Simulation summary

With HSE06, we obtain for NaGeSbO5 (space group C2/c) a computed band gap of 4.2 eV. Calculations on La₄Ni₃Sn₄ (space group R3, rhombohedral) with PBEsol+DMFT at 600 K with a fixed double counting, paramagnetic yield a paramagnet's gap by DMFT of 0.0 eV, a mass enhancement by DMFT of 1.12, an electronic heat capacity coefficient γ by DMFT, per formula unit of 21.8 mJ/(mol K²), a largest instantaneous local moment along one axis by DMFT of 1.01 μB and a paramagnet's largest lasting local moment along one axis by DMFT of 0.10 μB. Calculations on the (11-24) surface of Ni2Ga (space group P63/mmc) (no spin) with r2SCAN yield a work function of 4.7 eV. With r2SCAN, we obtain for the (100) face of Dy₄CoAl (space group F-43m, cubic) a surface energy of 1.3 J/m2. Measurements on Na3AlH6 (P21/c) find a density of 1.455 g/cm³. With r2SCAN, we obtain for Na₃AlH₆ (space group P2₁/c, monoclinic) a density of 1.52 g/cm³, an energy above competing phases of -13 meV/atom and a cohesive energy of 2.35 eV/atom. With r2SCAN, we obtain for Mn₂CuB₂ (space group P4/mbm, tetragonal) a largest atomic moment of 2.84 μB, a magnetisation of 1.39 T, a size of the spin polarisation at Fermi level of 7 % and a lead of parallel spins over the best other order of 29.2 meV per magnetic atom. With spin-polarised G0W0 from HSE06 (with r²SCAN+U's spin-orbit coupling added), we obtain for SrCrF₄ (space group I4/mcm, tetragonal) a splitting of the conduction edge between the spins by G0W0 from HSE06 with spin-orbit coupling of 0.75 eV, a band gap by G0W0 from HSE06 with spin-orbit coupling of 6.71 eV and a margin from the conduction edge up to the lowest empty d level by G0W0 from HSE06 with spin-orbit coupling of 1.28 eV. Calculations on MnSc₂Se₂S₂ (space group Imma, orthorhombic) with r2SCAN yield a volume of 23 Å³/atom.